First-principles data

With r²SCAN, we obtain for Cs3LaI4Br2 (P42/m) an ε$_{elec}$ from r2SCAN of 3.21.

Calculations on GaKSe$_2$ (No. 15) with r²SCAN, of the electrons alone, at long wavelengths yield a birefringence magnitude of 0.300 and a n of 2.099.

Calculations on ordered In$_{0.25}$Al$_{0.75}$P (No. 160) with r²SCAN+rVV10 yield a net magnetic moment μ of 0.00 μ_B/atom.

Calculations on SnGaCa (No. 194) with GGA-PBEsol yield a theoretical band gap of 0.00 eV.

Calculations on alpha-BeI2 (Ibam) with r²SCAN+rVV10 yield an average effective mass of the heavier carrier of 1.96 mₑ and a ratio of the larger to the smaller of the average electron and hole effective masses of 2.19.

Calculations on CuCaTeF (No. 129) with r²SCAN+rVV10 yield a net magnetic moment μ of 0.00 μ_B/atom.

With r²SCAN+rVV10, we obtain for AgBa$_2$PI$_2$ (No. 194) a ΔH$_f$ of -1.40 eV/atom.

With an independent-particle absorption spectrum (r²SCAN, shifted to HSE06's gap), we obtain for ScIn3Br6 (R-3) (gap: HSE06, wavelength: 589, thickness: 500) a theoretical energy of the absorption threshold above the fundamental gap of 0.31 eV, a polarization-dependent absorption edge shift of 0.02 eV, a linear absorption coefficient at a wavelength of 589 nm of 0.00 per μm, a theoretical maximum solar cell efficiency for a film 500 nm thick of 3.0 %, an index of refraction n for 589 nm light of 2.33 and a birefringence at 589 nm of 0.040.

With r²SCAN, we obtain for Sn$_2$GaPd$_5$ (No. 140) a net magnetic moment μ of 0.00 μ_B/atom.

With HSE, we obtain for Ra2ZnF6 (Fm-3m) (remark: without LO-TO splitting) a highest optical phonon frequency at Γ of 454 cm-1.

With r²SCAN+U, we obtain for CrCoBa$_2$O$_6$ (No. 225) a maximum local moment m$_{max}$ of 2.63 Bohr magnetons, a magnetisation μ$_{0M}$ of 0.00 T and a lowest energy among non-FM spin configurations, referenced to FM of -18 meV per magnetic atom.

Calculations on Hg$_2$SiO$_4$ (No. 70) with an optimally tuned hybrid (PBE-based, with a spin-orbit correction) yield a theoretical E$_g$^dir − E$_g$ (optimally tuned hybrid) of 0.00 eV.

With r²SCAN+rVV10, we obtain for GaTiPo (No. 129) (remark: the magnetic order is undecided) a net magnetic moment μ of 0.00 μ_B/atom.

Calculations on BiPbK (No. 187) with r²SCAN yield a net magnetic moment μ of 0.00 μ_B/atom.

Calculations on W$_3$Ta$_5$Li$_5$O$_{24}$ (No. 146) with r²SCAN yield a lowest principal piezoelectric d coefficient (E ∥ polar axis) of -0.7 pC/N, a k²_max (thickness-shear mode) of 41.3 %, a highest e$_{31}$,f of a substrate-clamped film of 3.80 C m⁻² and a highest thin-film figure of merit for energy harvesting (e31,f²/ε) of 37.1 GPa.

Calculations on hexagonal TmRh3B2 (P6/mmm) with r²SCAN, harmonic yield a r2SCAN wavenumber of the lowest Γ-point optical phonon (negative when imaginary) of 76 cm-1, a maximum Γ-point phonon frequency ω$_{max}$ (r²SCAN, no non-analytic term correction) of 605 cm-1, a r2SCAN frequency of the softest cell-doubling mode (imaginary shown as negative) of 41 cm-1, a largest imaginary phonon frequency (r2SCAN, given as negative, 0 if none) of 0 cm-1, a maximum phonon frequency (r2SCAN) of 693 cm-1 and a r²SCAN mean phonon frequency of 242 cm-1.

Calculations on DyLi$_3$Sb$_2$ (No. 164) with r²SCAN yield a ΔH$_f$ of -0.97 eV/atom.

With r²SCAN, we obtain for Tl$_5$Se$_3$ (No. 140) a mass per unit volume of 9.11 g cm⁻³, an E$_{compound}$ − E$_{competing}$ phases of 26 meV/atom, a cohesive energy of 2.66 eV/atom and a density of states at the Fermi energy of 0.28 per eV per atom. In experiments on Tl5Se3 (Cr5B3 type, P4/n), the density is 9.26 g/cm³ (diffraction).

Calculations on HfH (No. 131) with r²SCAN yield a ħω_p (r²SCAN) of 4.17 eV, a line resistivity at 8 nm linewidth and 300 K (square cross-section, r2SCAN) of 19.1 uOhm cm, a phonon-limited resistivity at 77 K from the Ziman formula (r2SCAN) of 4.19 uOhm cm, a temperature coefficient of resistivity (TCR) due to electron-phonon scattering at 300 K, calculated with r2SCAN of 0.35 % per K, a τ$_{Drude}$ (300 K, r2SCAN) of 12.7 fs and a maximum-to-minimum directional resistivity ratio of 2.72.

Calculations on TiCaOF$_4$ (No. 9) with HSE yield a theoretical band gap of 5.75 eV.

With r²SCAN, we obtain for MoK$_2$O$_4$ (No. 62) a ΔH$_f$ of -2.27 eV/atom. Experiment gives MoK2O4 (C2/m) a formation enthalpy of -1497.9 kJ/mol, or -2.2178 eV/atom.

Calculations on Ba2ZrS4 (I4/mmm) with HSE yield a theoretical lowest direct bandgap of 1.55 eV and a mass per unit volume of 4.21 g cm⁻³.

With r²SCAN, we obtain for monoclinic Zn3AsBr3 (Pm) an ε$_{elec}$ from r2SCAN of 4.76.

Calculations on spinel Al$_2$ZnSe$_4$ with HSE yield a theoretical lowest direct bandgap of 2.62 eV, a mass per unit volume of 4.86 g cm⁻³ and an E$_{compound}$ − E$_{competing}$ phases of 29 meV/atom. As measured, Al2ZnSe4 (Fd-3m) has a density of 4.84 g/cm³ (spinel, high-pressure phase, made at 4.5 GPa and 400 C, X-ray density). As measured, Al2ZnSe4 (I-4) has a band gap of 3.68 eV (single crystal, 10 K, direct, from A exciton series limit, E||c, excitonic reflection spectra).

Calculations on CaInSe2 (P4/nmm) with r²SCAN+rVV10 yield a smallest principal plasma frequency ħω_p of 0.67 eV, a solar absorption efficiency of a flat surface of 55 %, a localised surface plasmon Q factor (−ε$_1$/ε$_2$) for 633 nm light of 0.00 and a reflectance at 633 nm of 12 %.

With r²SCAN+rVV10, averaged at 300 K, we obtain for WO$_2$Cl$_2$ (No. 42) a mean hole effective mass m$_h$* of 2.19 mₑ.

Calculations on SnPbLi$_2$ (No. 139) with r²SCAN yield a phonon-limited resistivity along the most conductive direction at 300 K of 8.33 uOhm cm, a maximum-to-minimum directional resistivity ratio of 1.96, a phonon-limited resistivity at 77 K from the Ziman formula (r2SCAN) of 2.07 uOhm cm, a temperature coefficient of resistivity (TCR) due to electron-phonon scattering at 300 K, calculated with r2SCAN of 0.347 % per K, a τ$_{Drude}$ (300 K, r2SCAN) of 6.2 fs and a ħω_p (r²SCAN) of 8.91 eV.

Calculations on CuCaH$_3$ (No. 221) with isotropic Eliashberg theory in r²SCAN yield an isotropic Eliashberg T$_c$ of 0.0 K.

Calculations on HfNF (No. 166) with r²SCAN yield an ion-clamped dielectric constant of 5.09.

Calculations on Y$_2$O$_2$CN$_2$ (No. 194) with r²SCAN yield a net magnetic moment μ of 0.00 μ_B/atom.

Calculations on Cs4CdP2 (R-3m) with r²SCAN+rVV10 yield a mass per unit volume of 3.79 g cm⁻³, an E$_{compound}$ − E$_{competing}$ phases of -62 meV/atom and a cohesive energy of 2.12 eV/atom.

With a calculation of effective masses (r²SCAN on HSE06's structure, without spin-orbit coupling), we obtain for SrLaON (P4/mmm) a mean hole effective mass m$_h$* of 0.65 mₑ, an electron DOS mass of 0.50 mₑ, a m*$_e$ along the lightest axis of 0.29 mₑ, an electron effective mass in the heaviest direction of 1.62 mₑ, an energy separation to the next conduction band at the CBM of 2.46 eV and a DOS effective mass m$_d$* for holes of 1.43 mₑ.